First-principles data

* orthorhombic C15H8F2O (#31): r2SCAN+rVV10 shifted to the HSE06 gap n_a(589 nm) 2.20, real part of the refractive index for E ∥ b at 589 nm 1.58, refractive index for 589 nm light polarised parallel to the c-axis 1.85
* cubic Fe17Ni12 (#217): r²SCAN magnetic moment 1.99 Bohr magnetons per atom
* triclinic Ba8Fe8O21 (#1): r2SCAN+U Ba 5p PDOS per atom integrated over occupied states 5.9, normalized first moment of the occupied Ba 5p projected density of states about the VBM -10.96 eV, Fe 3d PDOS per atom integrated over occupied states 5.7, normalized first moment of the occupied Fe 3d projected density of states about the VBM -5.45 eV, O 2p PDOS per atom integrated over occupied states 5.2, normalized first moment of the occupied O 2p projected density of states about the VBM -2.38 eV
* monoclinic C13H9CdNO4 (#15): HSE06 calculated bandgap 4.62 eV
* monoclinic MgNiFe4O8 (#12): r2SCAN+U E_VBM − E_VBM(opposite spin) 0.70 eV, energy of the other spin channel's band edge above the conduction band minimum 0.64 eV
* orthorhombic SrPt5P2 (#71): r²SCAN reflectance (λ = 450 nm) 44 %, reflectance (λ = 550 nm) 43 %, reflectance (λ = 633 nm) 47 %, reflectance (λ = 650 nm) 47 %
* hexagonal Y3ZrSb5 (#193): r2SCAN+rVV10 Fermi-level density of states g(E_F) in the presence of SOC 0.36 per eV per atom
* tetragonal La4Cu4O4SeS3 (#99): r²SCAN La 5d PDOS per atom integrated over occupied states 1.3, normalized first moment of the occupied La 5d projected density of states about the VBM -3.91 eV, La 4f PDOS per atom integrated over occupied states 0.2, normalized first moment of the occupied La 4f projected density of states about the VBM -2.93 eV, Cu 3d PDOS per atom integrated over occupied states 9.8, normalized first moment of the occupied Cu 3d projected density of states about the VBM -2.08 eV